| crystal | functional | remark | result |
|---|---|---|---|
| the (30-31) twin boundary in WC-type TaN | PBEsol + SOC + Landauer transport | the same calculation in r2SCAN missed its lab check on pure metals' clean boundaries; sensitive to the cell, as the crystal has few channels; may not be converged | specific resistance 192 fΩ m²; mean electron reflection probability 76.7 %; Landauer conductance per area 0.003999 ×10¹⁵ S/m² |
| Σ19 (116)[1-10] symmetric tilt grain boundary in fcc Rh | LAK + Landauer transport | the same calculation in r2SCAN missed its lab check | specific resistance 0.392 fΩ m² |
| Σ7 (41-50)[0001] symmetric tilt grain boundary in hcp Hf | PBEsol + Landauer transport | the same calculation in r2SCAN missed its lab check; may include another fault beside the boundary; a lower structure may exist; may depend on the cell's size; the boundary is a wide layer | specific resistance 2.98 fΩ m²; mean electron reflection probability 60.9 %; Landauer conductance per area 0.2045 ×10¹⁵ S/m² |